First-principles data

crystal; symmetry; case; functional; result; measured
ZnMg5O6; P-4m2; -; r²SCAN; atomic volume 14 A^3/atom; -
zinc-blende BP; F-43m; -2% uniaxial strain along [110]; r²SCAN; "density ρ 3.021 g/cc; ⟨dNN⟩ 1.945 Å; shortest bond length from B to its first coordination sphere 1.945 Å; first-shell B bond distance (max.) 1.963 Å; average transverse strain 0.212 %"; unstrained BP (cubic, F-43m): density = 2.97 g/cm³